| Compound | Space group | Case | Functional | Remark | Result |
|---|---|---|---|---|---|
| Ag₆Mo₁₀O₃₃ | P-1 | F(O), Wyckoff 2i, at 0.11 0.67 0.02 in direct coordinates | r2SCAN with HSE06 band edges | further charges may be stable | no. of unpaired electrons for defect charge +1 0.00; no. of unpaired electrons for defect charge 0 1 |
| Li₈N₂Te | I4₁md | vanadium-on-Li substitution, 8b (0, 0.15, 0.18) | r2SCAN with HSE06 band edges | - | no. of unpaired electrons for defect charge +4 0.00; no. of unpaired electrons for defect charge +3 1; no. of unpaired electrons for defect charge 0 4 |
| BaSi₇N₁₀ | Pc | Siᵢ | r2SCAN with HSE06 band edges | further charges may be stable | no. of unpaired electrons for defect charge +2 0.00; no. of unpaired electrons for defect charge +1 1; no. of unpaired electrons for defect charge 0 0.00; no. of unpaired electrons for defect charge -2 0.00; no. of unpaired electrons for defect charge -4 0.00 |
| Cd5SeS4 | R3m | Se on Cd's site, site 3a at 0 0 0.8 | r2SCAN+rVV10 with HSE06 band edges | further charges may be stable | no. of unpaired electrons for defect charge +1 1; no. of unpaired electrons for defect charge 0 0.00; no. of unpaired electrons for defect charge -1 1; no. of unpaired electrons for defect charge -2 0.00 |
| Ba₄AgAuO₆ | Cmcm | Ba(Ag) | r2SCAN with HSE06 band edges | - | no. of unpaired electrons for defect charge +1 0.00; no. of unpaired electrons for defect charge 0 1; no. of unpaired electrons for defect charge -1 0.00 |
| 4H-ZnS | P6₃mc | Fe(Zn), Wyckoff position 2a (0, 0, 0) | r2SCAN with HSE06 band edges | - | no. of unpaired electrons for defect charge +1 5; no. of unpaired electrons for defect charge 0 4; no. of unpaired electrons for defect charge -1 3 |
| TiGe₂O₆ | C2/c | V(O), on the 8f position with (x, y, z) = (0.13, 0.52, 0.44) | r2SCAN with HSE06 band edges | - | no. of unpaired electrons for defect charge +2 0.00; no. of unpaired electrons for defect charge 0 0.00; no. of unpaired electrons for defect charge -1 1; no. of unpaired electrons for defect charge -2 0.00 |
| Sr₂ZnO₃ | Pnma | Li(Sr), 4c (0.22, 0.25, 0.95) | r2SCAN with HSE06 band edges | further charges may be stable | no. of unpaired electrons for defect charge 0 1; no. of unpaired electrons for defect charge -1 0.00 |
| ThNI | P4/nmm | Nb(Th) | r2SCAN+rVV10 with HSE06 band edges | - | no. of unpaired electrons for defect charge +1 0.00; no. of unpaired electrons for defect charge 0 1; no. of unpaired electrons for defect charge -1 0.00 |
| α-Al₂O₃ | R-3c | V(Al) | r2SCAN with HSE06 band edges | further charges may be stable | no. of unpaired electrons for defect charge -1 2; no. of unpaired electrons for defect charge -2 1; no. of unpaired electrons for defect charge -3 0.00 |
| rutile MgF2 | P42/mnm | Li on Mg's site | r2SCAN with HSE06 band edges | further charges may be stable | no. of unpaired electrons for defect charge 0 1; no. of unpaired electrons for defect charge -1 0.00 |
| W₂O₃(PO₄)₂ | Pnma | V(O), 4c (0.33, 0.25, 0.52) | r2SCAN with HSE06 band edges | further charges may be stable | no. of unpaired electrons for defect charge +2 0.00; no. of unpaired electrons for defect charge +1 1 |
| InAl₂Sb₃ | Cc | Sn(In) | r2SCAN+rVV10 with HSE06 band edges | - | no. of unpaired electrons for defect charge +1 0.00; no. of unpaired electrons for defect charge 0 1; no. of unpaired electrons for defect charge -1 0.00 |
| Cs₂Ni₃S₄ | P6₃/mmc | F(S), 4f site at (1/3, 2/3, 0.65) | r2SCAN+rVV10 with HSE06 band edges | - | no. of unpaired electrons for defect charge +1 0.00; no. of unpaired electrons for defect charge 0 1; no. of unpaired electrons for defect charge -1 0.00 |
| CaAl₂O₄ | P2₁/m | La(Ca) | r2SCAN with HSE06 band edges | further charges may be stable | no. of unpaired electrons for defect charge +1 0.00; no. of unpaired electrons for defect charge 0 1 |
| velikite (Cu₂HgSnS₄) | - | Sb(Sn) | r2SCAN with HSE06 band edges | - | no. of unpaired electrons for defect charge +1 0.00; no. of unpaired electrons for defect charge 0 1 |